Compound; System; Method; Remark; Defect transition energy (+3/+1) measured upward from the top of the β-Ga2O3 valence band [eV]
O vacancy with added H near the interface of amorphous Al2O3 on β-Ga2O3(-201); 3.3 Å into the β-Ga2O3 from interface 1; HISS; "one site in one model; the passivant doesn't stay bonded at the defect; the same calculation in HSE06 missed its lab check"; 2.75